First-principles data

strontium tellurite [Pnma, #62] by r2SCAN shifted to the HSE06 gap => onset of direct absorption at 1 per μm 4.94 eV, calculated onset above band gap 0.20 eV, onset of direct absorption at 10 per μm 5.28 eV, direct absorption at 589 nm 0.00 per μm, efficiency of an ideal solar cell 0.5 μm thick by direct absorption 0.0 %
FrAg(NO₃)₂ [C2/m, #12] by r2SCAN shifted to the HSE06 gap => onset of direct absorption at 1 per μm 4.66 eV, calculated onset above band gap 0.12 eV, onset of direct absorption at 10 per μm 4.79 eV, direct absorption at 589 nm 0.00 per μm, efficiency of an ideal solar cell 0.5 μm thick by direct absorption 0.0 %